Calculated properties

Crystal; Symmetry; Case; Functional; Result
SrFe₂NAs; No. 63; -; DFT-HSE06; electronic density of states near the Fermi level (within about 0.2 eV) 0.421 states/eV per atom
YPt₂B; No. 153; Ni replacing Pt, site fraction 1/18; MACE-MPA-0 (machine-learned potential); substitutional energy 1.02 eV
MgZr3; Pmmn; (100) surface, 10.3 Å film; DFT-r2SCAN; electronic density of states near the Fermi level (within about 0.2 eV) 1.054 states/eV per atom
(010)-oriented RhCo₄Pt₃ surface; No. 12; film 6.6 angstroms in thickness; DFT-r2SCAN; "average nearest-neighbor distance ⟨dNN⟩ 2.471 Å; separation of the film's two opposite outermost atomic planes 5.352 Å; shortest nearest-neighbor distance 2.362 Å"